Calculated properties

| crystal | symmetry | theory | bare conduction-electron plasma energy E$_p$ [eV] | minimum principal-axis bare plasma energy ħω_p,min [eV] | lowest plasmon excitation energy [eV] | −Re(ε)/Im(ε) at a wavelength of 633 nm | absorptance averaged over the solar spectrum in the opaque limit [%] | T$_{lum}$ (film thickness 10 nm) [%] |
|---|---|---|---|---|---|---|---|---|
| La$_5$Mg$_4$Zn$_4$ | I4/m, no. 87 | r²SCAN | 2.29 | 2.22 | 11.43 | 0.38 | 35 | 25 |